DFT results

When orthorhombic Ga8Zn3Ca3 (Immm, orthorhombic) is calculated with r²SCAN, the Zn 3d orbital occupancy per atom is 10, the occupied Zn 3d band centre relative to E_F is -7.81 eV, the Ga 4s orbital occupancy per atom is 1.2, the occupied Ga 4s band centre relative to E_F is -6.70 eV, the Ga 4p orbital occupancy per atom is 2.6 and the occupied Ga 4p band centre relative to E_F is -3.40 eV.

We ran r²SCAN on tetragonal InPt9Pd2 (P4/mmm, tetragonal) and found that its unscreened free-electron (Drude) plasma energy is 4.93 eV, its lowest principal unscreened plasma frequency is 3.82 eV, its negative of the ratio of the real to the imaginary part of the permittivity at 633 nm is 0.99, its opaque-surface solar absorptance α_sol is 24 %, its daylight transmittance of a 10 nm film is 20 % and its hyperbolic spectral bandwidth Δ(ħω) is 0.00 eV.

We ran r²SCAN on hexagonal InLu2 (P6_3/mmc, hexagonal) and found that its absorptive part of the interband relative permittivity at 3 eV is 9.7 and its absorptive part of the interband relative permittivity at 5 eV is 7.4.

When monoclinic Cs2SeS (P2_1/c, monoclinic) is calculated with r2SCAN+rVV10 shifted to the HSE06 gap, the RI at 589 nm (37° from the c axis) is 1.92, the refractive index n_b at 589 nm is 2.05 and the refractive index for 589 nm light polarised at an angle of 31° to the a-axis is 2.32.

When orthorhombic HgCa2F6 (Immm, orthorhombic) is calculated with r²SCAN, the Ca–F nearest-neighbor distance is 2.36 angstrom and the Hg–F nearest-neighbor distance is 2.39 angstrom.

When tetragonal GaCuGeS4 (I-4, tetragonal) is calculated with r²SCAN, the centroid of the occupied Ge 4s PDOS (E_VBM = 0) is -10.33 eV, the Ge 4p orbital occupancy per atom is 2.2, the S 3p orbital occupancy per atom is 4.6 and the centroid of the occupied S 3p PDOS (E_VBM = 0) is -3.34 eV.

When cubic GaPtMgSc (F-43m, cubic) is calculated with r²SCAN, the heat of formation is -0.82 eV atom⁻¹.

When monoclinic Rb2ZnC2O6 (C2/m, monoclinic) is calculated with r²SCAN, the m_e* (DOS) is 1.1 m0, the electron effective density of states (Nc) at 300 K is 2.9e+19 cm^-3, the E_CB2 − E_CB1 is 1.48 eV, the effective mass of holes is 2.2 m0, the hole DOS effective mass is 6.3 m0 and the effective density of states at the valence band edge at 300 K is 4e+20 cm^-3.